formula & symmetry & system & method & result \\
\hline
AgLi2LaP2 & P-3m1 & -1.5% uniaxial strain along [0001] & r2SCAN meta-GGA & strain energy per atom 1.554 meV atom⁻¹; uniaxial tensile stress (negative in compression) -1.826 GPa \\
CaMg$_{5}$Se$_{6}$ & #12 & +1% (100) biaxial strain & SevenNet-l3i5+D3(BJ) (machine-learned potential) & strain energy per atom 1.514 meV atom⁻¹; average in-plane normal stress (+ tensile, − compressive) 1.141 GPa \\
Cd$_{4}$SSe$_{2}$Te & #160 & -1% (10$\bar{1}$0) biaxial strain & MACE-MPA-0 (machine-learned potential) & strain energy per atom 1.137 meV atom⁻¹; average in-plane normal stress (+ tensile, − compressive) -0.594 GPa \\
Ba$_{2}$O$_{4}$V & #139 & +1% (100) biaxial strain & MACE-MPA-0 (machine-learned potential) & strain energy per atom 1.457 meV atom⁻¹; average in-plane normal stress (+ tensile, − compressive) 1.466 GPa \\